crystal & method & remark & segregation energy from the energetically most favorable site in bulk gold (negative if exothermic) [eV] \\
\hline
Ga migration along the Σ9 (221)[1-10] symmetrical tilt grain boundary in fcc Au & DFT (r2SCAN) & this method missed its lab check & -0.34 \\